DFT results

PBEsol gives Si3C2Ge (Imm2) (-1.5% biaxial strain in the (001) plane) a density of states N(E) averaged over approximately EF ± 0.2 eV of 0.132 states/eV per atom, a strain energy of 5.410 meV atom⁻¹ and an average in-plane stress (tensile positive) of -4.456 GPa.

LDA predicts that IrCu3 (Cmmm) (at 12 GPa) has a density of states N(E) averaged over approximately EF ± 0.2 eV of 0.531 states/eV per atom and an average band velocity magnitude at EF of 5.239 10⁵ m/s.